Computed values

r²SCAN+rVV10//rev-vdW-DF2 run on elementary step cyclo[C(CH3)(O)CHCCHCH]* + O* -> cyclo[C(CH3)(O)CHCCCH]* + OH* on the Rh(100) surface (remark: not checked against measurements) finished: surface reaction energy ΔE, each adsorbate in its own cell = 0.09 eV
RPBE//rev-vdW-DF2 run on reaction tmm* → CH2C(CH)CH2* + H* on Hf/N-terminated HfN(100), tmm: trimethylenemethane (remark: not checked against measurements) finished: surface reaction energy ΔE, each adsorbate in its own cell = 0.84 eV
PBE0-D3(BJ) on r²SCAN+rVV10 geometries run on amorphous GeSe, reaction Ge-Se + H2O → Ge-OH + H-Se of one molecule with one Ge-Se bond, mean over 2 typical bonds (remark: the same calculation in r2SCAN+rVV10 missed its lab check on reaction energies; a learned potential made the glass; many such bonds gave no path) finished: product-state energy with the free molecule plus empty glass as the zero of energy (negative = more stable) = 1.07 eV
r²SCAN+rVV10 run on amorphous silicon oxycarbide with 9% C and no H (modelled as Si42C10O64), reaction Si-C + H2S → Si-SH + H-C of one molecule with one Si-C bond, at one 1.93 Å bond picked as typical, with the attacked Si bonded to 2 O and 2 C, and the leaving C to 4 Si at angles of 108°, 111° and 127° to the bond (remark: this method missed its lab check on reaction energies; the glass is a bond-switching model) finished: product-state energy with the free molecule plus empty glass as the zero of energy (negative = more stable) = 0.58 eV
optB88-vdW//rev-vdW-DF2 run on reaction of adsorbed N2H4 with adsorbed Cl to give adsorbed NH2NH and adsorbed HCl on Mo(321) pre-covered with 7.2 Cl atoms per nm², A = 1.11 nm² (remark: not checked against measurements) finished: surface reaction energy ΔE, each adsorbate in its own cell = 1.48 eV
RPBE//rev-vdW-DF2 run on the reaction Ti(N(CH3)2)4* + H* → Ti(N(CH3)2)3* + HN(CH3)2* on Si/Ti-terminated Ti5Si3(0001) (remark: this method puts whole depositions too far uphill; the program warned about an electronic state) finished: surface reaction energy ΔE, each adsorbate in its own cell = 0.08 eV
RPBE//rev-vdW-DF2 run on reaction CF* → C* + F* on Ru(0001) precovered with 3.9 CN per nm², A = 1.02 nm² (remark: not checked against measurements) finished: surface reaction energy ΔE, each adsorbate in its own cell = 0.34 eV
RPBE//rev-vdW-DF2 run on reaction SiH4* → SiH3* + H* on Si-terminated PtSi(011) (axes b < a < c) precovered with 3.8 CH3 per nm², A = 1.58 nm² (remark: not checked against measurements) finished: surface reaction energy ΔE, each adsorbate in its own cell = -1.18 eV
rev-vdW-DF2 on r²SCAN+rVV10 geometries run on BPSG oxide with atomic ratios B/Si = 3/14 and P/Si = 2/14 (simulation cell Si28B6P4O75), reaction P-O + H2S → P-SH + H-O of one molecule with one P-O bond, for cleavage of one typical 1.59 Å bond between the P under attack (bound to 4 O) and the departing O (bound to 1 P and 1 Si, bond angle 129°) (remark: the same calculation in r2SCAN+rVV10 missed its lab check on reaction energies; the glass is a bond-switching model) finished: product-state energy with the free molecule plus empty glass as the zero of energy (negative = more stable) = 0.55 eV
rev-vdW-DF2//r²SCAN+rVV10 run on CuCl(110), ligand transfer Cl* + CH3COOH → CH3COO* + HCl, which hands CH3COO to a top Cu atom (originally bonded to 3 Cl), cell area 1.60 nm² (remark: not checked against measurements; the ligand ends on another atom; the product has a lower form; the whole slab distorted, so it may not be the real surface) finished: E_rxn, isolated reactants to isolated products = 0.80 eV
rev-vdW-DF2 on r²SCAN+rVV10 geometries run on amorphous organosilicate dielectric (SiCOH) containing one -CH3 group per silicon atom (simulated as Si22C22O33H66), reaction Si-CH3 + HBr → Si-Br + CH4 of one molecule with one Si-CH3 bond, one bond chosen for a low TS, 1.84 Å long, coordination 3 O + 1 C at the attacked Si and 3 H + 1 Si at the leaving C, angles to the bond at that C 111°, 111°, 112° (remark: the same calculation in r2SCAN+rVV10 missed its lab check on reaction energies; the glass is a bond-switching model) finished: final-state energy relative to the free reactant molecule and pristine glass (by-product in the gas phase, negative if exoergic) = -0.91 eV
r²SCAN+rVV10 run on Ge(001)-(2×1):H, reaction GeH3SiH3(g) + H* → GeH3* + SiH4(g) (exchange with a surface group; the two bonds swap partners) at a surface Sn atom next to Ge, surface supercell of 2.56 nm² (remark: not checked against measurements; the path's product lies well above the lowest) finished: energy of reaction between isolated reactants and isolated products = 0.57 eV, reaction energy to the adsorbed product state, referenced to the separated reactants, before desorption = 0.42 eV, ΔE_des of the gaseous product = 0.15 eV
r²SCAN+rVV10//rev-vdW-DF2 run on the reaction CH3C* → CH3* + C* on Ir(100) (remark: not checked against measurements) finished: surface reaction energy ΔE, each adsorbate in its own cell = 0.27 eV
HSE06-D3(BJ)//r²SCAN+rVV10 run on fully F-passivated 4H-SiC(000-1) surface, with one F bonded to every outermost C atom, etch step F(g) → F (on its neighbour Si), with the surface's C-Si parted (the first reaction of F• near the C-Si back bond of (*Si)3CF), cell area 0.98 nm² (remark: not checked against measurements; its electronic state is in doubt; on the hexagonally stacked one of this polytype's two terraces) finished: ΔE_rxn (separated reactants → product) = -1.47 eV
RPBE//rev-vdW-DF2 run on AlH3I* + Cu* → AlH2I* + CuH* on η2-CuAl(001) (axes b < c < a) with mixed Al/Cu termination (remark: this method puts whole depositions too far uphill) finished: surface reaction energy ΔE, each adsorbate in its own cell = -0.33 eV
RPBE//rev-vdW-DF2 run on surface dissociation step CH3CO* + * → CH2CO* + H* on Al/Ru-terminated RuAl(110) (remark: not checked against measurements) finished: surface reaction energy ΔE, each adsorbate in its own cell = 0.14 eV
rev-vdW-DF2 on r²SCAN+rVV10 geometries run on amorphous SnO2 network, reaction Sn-O + HCl → Sn-Cl + H-O of one molecule with one Sn-O bond, attack on Sn bonded to 5 O, cleaving one 1.97 Å bond to O that bridges 2 Sn at 142°, site chosen for low product energy (remark: the same calculation in r2SCAN+rVV10 missed its lab check on reaction energies; a learned potential made the glass; other bonds change too; the search is unsure in glasses with a metal; the molecule falls apart with no barrier; the attacked bond doesn't fully break) finished: product-state energy with the free molecule plus empty glass as the zero of energy (negative = more stable) = -0.05 eV
RPBE//r²SCAN+rVV10 run on 2×2 Si(111) (adatoms plus rest atoms), clean, etch step F2(g) → 2 F (each on 1 Si) (F2 breaking its F-F bond), cell area 1.54 nm² (remark: not checked against measurements) finished: ΔE_rxn (separated reactants → product) = -8.71 eV
ωB97M-V//r²SCAN+rVV10 run on bare In0.5Ga0.5As(110), etch step *InF2 + HF(g) → *InF2-F + H (on 1 As), where F is shared with Ga (HF splitting its H-F bond; once the site has reacted with 2 HF), 1.46 nm² cell (remark: not checked against measurements; the alloy is an ordered stand-in) finished: ΔE_rxn (separated reactants → product) = -0.72 eV
optB88-vdW//rev-vdW-DF2 run on dissociation of adsorbed W(CH3)6 into adsorbed W(CH2)(CH3)5 and H on W(110) (remark: this method puts whole depositions too far uphill) finished: surface reaction energy ΔE, each adsorbate in its own cell = -2.73 eV
rev-vdW-DF2//r²SCAN+rVV10 run on clean InAs(001) β2(2×4), reaction PH2C(CH3)3(g) → PHC(CH3)3* + H* (dissociative adsorption) at the two atoms of one dimer (bare As and bare As), topmost dimer, cell area 2.96 nm² (remark: not checked against measurements) finished: reaction energy ΔE, separated reactants → product = -0.20 eV
r²SCAN+rVV10//rev-vdW-DF2 run on reaction Ni(tmeda)Cl2* → Ni(tmeda)Cl* + Cl* on Al-terminated NiAl(100), tmeda: tetramethylethylenediamine (remark: this method puts whole depositions too far uphill; may be bound too weakly, as this method favours another spin) finished: surface reaction energy ΔE, each adsorbate in its own cell = -0.29 eV
RPBE//r²SCAN+rVV10 run on clean Ge(001)-(2×1) apart from the reaction site, reaction SiH2Cl* → SiHCl* + H* (decomposition of an adsorbed fragment; the group's H moves to a surface Ge atom that is three or more bonds from its site, and its Si atom bonds to a surface Ge atom that is two bonds from its site) at the two atoms of one dimer (Ge-SiH2Cl and Ge-Cl), surface supercell of 2.56 nm² (remark: not checked against measurements; the reference surface relaxed to a lower form) finished: reaction energy for forming the product at the most favorable site found = -0.07 eV
rev-vdW-DF2//r²SCAN+rVV10 run on InP(110) at zero adsorbate coverage, etch step *PH2 + *PH → *P + PH3(g) (PH3 forming from PH2 and a neighbouring PH; once the site has reacted with 3 HF), cell area 1.47 nm² (remark: not checked against measurements; the initial surface may have a lower form; the reference surface relaxed to a lower form) finished: ΔE_rxn including desorption of the products = 1.57 eV, ΔE_r for forming the adsorbed products, before they desorb = 0.69 eV